First-principles data

hexagonal ruthenium metal (Ru) (P63/mmc), Ru-site W at the energy barrier top for 1/3[1-100] shear on (0001); r2SCAN; Q_Bader(W), site nearest the fault plane: 0.86 e; nearest-neighbour distance of W at the site closest to the fault plane: 2.651 Å; Q_Bader(W), far from the fault: 0.91 e; W nearest-neighbour distance far from the fault plane: 2.649 Å; relaxation volume Ω_rel in the bulk-like region distant from the fault: 2.3 Å^3
Si(110) covered with hydrogen except at the reacting site, band of the antisymmetric Ge-H stretch of GeH3 bonded to Si (one mode per cell) at the reacting site after the step GeH4(g) → GeH3* + H* (at two bonded surface atoms (bare Si and bare Si)), slab model with a cell area of 1.3 nm²; PBEsol (remark: the product may have lower forms); average length of the stretching bonds: 1.539 Å
amorphous SiO2 with 4.1 OH per nm², reaction O-H* + SiMe2Cl2 → O-SiMe2Cl* + HCl (SiMe2Cl2 = dichlorodimethylsilane), 1.45 nm² cell; ωB97M-V//r2SCAN+rVV10 (remark: r2SCAN+rVV10 missed its lab check on barriers; one patch of a glass that a learned potential made; the reference surface relaxed to a lower form; the slab has a lower form); transition-state level, with the zero of energy at the separated reactants: 0.23 eV
uncovered monoclinic HfO2(-111), reaction MoF6 → MoF5* + F* (dissociative adsorption), 1.31 nm² simulation cell; ωB97M-V//r2SCAN+rVV10 (remark: r2SCAN+rVV10 missed its lab check on barriers; a further reaction gives a lower product; a higher saddle may lie on the way; a lower path may exist; the saddle covers only a later part of the step); reverse barrier height E_b,rev: 0.05 eV
amorphous InGaZnO4, O atom (neighbours Zn at 2.06 Å (which has 4 O), In at 2.08 Å (5 O), In at 2.16 Å (6 O), In at 2.41 Å (6 O)), quenched structure 1, no defects, broadening of 1 eV, energy axis shifted so the ZnO peak matches experiment; r2SCAN with half a core hole (remark: not checked against measurements; a learned potential made the glass); O K-edge absorption cross section at the 1st of 2 peaks: 1.13 Mb; O K-edge absorption cross section at the 2nd of 2 peaks: 0.95 Mb
a-Si3N4 with an areal density of 4.3 per nm² for NH2 and 4.3 per nm² for NH, RuO4 adsorbed on a full inhibitor layer of CF3COOH (bound by CF3COOH + NH2* → C2O2F3* + NH3; 3.4 per nm²), 1.16 nm² periodic slab model; r2SCAN+rVV10 (remark: not checked against measurements; one patch of a glass that a learned potential made; the slab has a lower form); energy change on adsorption of the intact molecule (negative if bound): -0.61 eV
adsorbate-free Mo(110), B atom (bonded to 3 Cl, and to 3 Mo of the surface) of intact adsorbed BCl3, coverage = 0.89/nm2; r2SCAN ΔSCF on r2SCAN+rVV10 geometries (remark: its lab check passed, but had no case like this; at best metastable, as a reacted form is lower); Fermi-referenced B 1s XPS binding energy calibrated to a single measured peak: 191.70 eV
amorphous In-Ga mixed oxide with a molar In-to-Ga ratio of 2:1, O atom (bonded to 2 In and 1 Ga at 1.84 to 2.21 Å), pristine structure from quench run 2; LAK on r2SCAN geometries (remark: such values missed their lab check; a learned potential made the glass); C_Q(¹⁷O): 5.67 MHz
single ruthenium adatom on Cu(100) whose surface layer is a quarter Cr; r2SCAN+rVV10 (remark: not checked against measurements; functionals disagree on its spin; the added element's arrangement is assumed); ΔE_hop, easy direction: 0.674 eV; adatom–substrate atom exchange barrier: 0.723 eV
tetragonal (P4mm) PbTiO3(001) sandwiched between RuO2-terminated SrRuO3(001) electrodes under short-circuit conditions, 17 cation planes thick, ending in PbO, cubic perovskite SrRuO3 strained to fit the film, abrupt single-domain model, with Sr in place of all the outermost cations at its top interface, polarized toward the top interface, planes counted from the interface that the polarization points away from; r2SCAN+rVV10 (remark: not checked against measurements); out-of-plane polar shift between the cation and anion sublattices at cation layer 1: 0.23 Å; out-of-plane polar shift between the cation and anion sublattices at cation layer 2: 0.17 Å; out-of-plane polar shift between the cation and anion sublattices at cation layer 3: 0.24 Å; out-of-plane polar shift between the cation and anion sublattices at cation layer 4: 0.19 Å; out-of-plane polar shift between the cation and anion sublattices at cation layer 5: 0.23 Å; out-of-plane polar shift between the cation and anion sublattices at cation layer 6: 0.19 Å
monoclinic Al1 Cu1 (C2/m), chemical (antisite) disorder, S_LRO = 0.50, versus 1 for the ordered crystal and 0 for random site occupancy; r2SCAN on PBEsol geometries (remark: not fully relaxed); N(E_F): 0.24 states/(eV atom); energy per atom relative to the perfect crystal: 0.129 eV per atom